Calculated properties

formula & symmetry & case & experiment & functional & remark & heat of formation [eV/atom] \\
\hline
Hf₂Zr₂C & P4mm & (2,2) superlattice & - & vdW-DF-cx & doubtful: it includes the strain energy of another functional's geometry & -0.29 \\
yttrium platinum borocarbide & I4/mmm & - & - & PBEsol & - & -0.65 \\
CaYSeS & P4mm & (2,2) superlattice & - & r2SCAN & - & -2.25 \\
Sc₄Ag₂MgCu & C2/m & (2,2) superlattice & - & rMS-RPBEl & doubtful: it includes the strain energy of another functional's geometry & -0.23 \\
Fe₂CuCo₂NiCdGa & P4̄m2 & (2,2) superlattice & - & SevenNet-l3i5 (machine-learned potential) & - & 0.00 \\
Zn₂VSe₄ & I4̄ & - & - & SCAN & doubtful: it includes the strain energy of another functional's geometry & -0.64 \\
Nb₃Co & Pm3̄n & - & - & PBEsol & - & -0.07 \\
PdCd₂Cu₂Au₂ & Pm & (2,2) superlattice & - & PET-MAD-S 1.6 (machine-learned potential) & - & -0.09 \\
Sr₂MgZnN & P4/mmm & - & - & PET-MAD-S 1.6 (machine-learned potential) & - & -0.45 \\
TaNbPt & Fmmm & - & - & SevenNet-0 (machine-learned potential) & - & -0.45 \\
CaCuSb & F-43m & - & - & HSE06 & doubtful: it includes the strain energy of another functional's geometry & -0.73 \\
niobium monoselenide & P6̄m2 & - & - & PET-OMat-S (machine-learned potential) & - & -0.54 \\
LuScSe₂ & P6̄m2 & (2,2) superlattice & - & PET-MAD-S 1.6 (machine-learned potential) & - & -1.82 \\
AgHgAlGaO4 & P-6m2 & 2 + 2 superlattice & - & PBEsol & - & -1.63 \\
ordered In₀.₂₅Ga₀.₇₅P₀.₅As₀.₅ & P4̄m2 & - & - & PET-OMat-S (machine-learned potential) & - & -0.32 \\
ZrHfCrSe & Amm2 & (1,1) superlattice & - & MACE-MPA-0 (machine-learned potential) & - & -0.32 \\
ordered Sc₀.₅Ga₀.₅N & Pmc2₁ & - & - & RPA@r2SCAN & doubtful: it includes the strain energy of another functional's geometry & -1.13 \\
β-divanadium nitride & P3̄1m & - & formation enthalpy -264.5 kJ/mol (298 K) & HSE06 & - & -1.09 \\
NbIrNi₄ & F4̄3m & - & - & PBEsol & - & -0.30 \\
Sr₃MgSe₂S₂ & P4mm & (4,4) superlattice & - & SCAN+rVV10 & doubtful: it includes the strain energy of another functional's geometry & -2.11 \\
Rb₂Sn₂AsBi & P3m1 & - & - & PET-MAD-S 1.6 (machine-learned potential) & - & -0.41 \\
WMoRuRh & P4/mmm & (2,2) superlattice & - & LDA & doubtful: it includes the strain energy of another functional's geometry & -0.06 \\
Cd₂In₂BiSbSe₂ & Pm & (2,2) superlattice & - & HSE06 & doubtful: it includes the strain energy of another functional's geometry & -0.41 \\
HfPdNiGa & F4̄3m & - & - & r2SCAN & - & -0.63 \\